Calculated properties

NaInS2 (R-3m) by PBEsol → lattice constant a 3.800 Å, lattice constant c 19.90 Å, density 4.042 g/cm³, mean distance to the nearest neighbour 2.694 Å; vs observed: a = 3.803, c = 19.89 Å (α-NaFeO2 type, X-ray diffraction)
ZnSiN2 (P3m1), at 1.5 GPa by PBEsol → lattice constant a 3.035 Å, lattice constant c 5.198 Å, density 4.864 g/cm³, mean distance to the nearest neighbour 1.777 Å, shortest distance from N to its first shell of neighbours 1.652 Å, longest distance from N to its first shell of neighbours 2.073 Å